At the r2SCAN+U level, zinc cobalt fluoride (Zn₂CoF₆) [Cmmm] shows a calculated energy gap of 3.29 eV.
According to r²SCAN, strontium copper iridium oxide (Sr₂Cu₂IrO₅) [C2/c] has a calculated energy gap of 0.00 eV.